Computed values

compound; space group; case; functional; result
ordered SnS1.5Se0.5; Cm, No. 8; (100) plane strained biaxially by +1.5%, remaining dimensions unchanged; PBE+D3(BJ); "mean nearest-neighbour (NN) spacing 2.622 Å; d_min(Se–first shell) 2.711 Å; maximum distance from Se to its first-shell neighbors 2.714 Å"
In3Ga4AlSe8; P3m1; +2% uniaxial strain along [1-100], other dimensions held; PBE+D3(BJ); "mean nearest-neighbour (NN) spacing 2.545 Å; d_min(Al–first shell) 2.490 Å; maximum distance from Al to its first-shell neighbors 2.505 Å"